{"formula": "monoclinic ScIn₂Cu₃O₆ (scandium indium copper oxide)", "sg": "C2/m", "xc": "DFT (LDA)", "ΔE_mix vs. R-3m ScCuO₂ and R-3m InCuO₂ [meV per atom]": 25.36}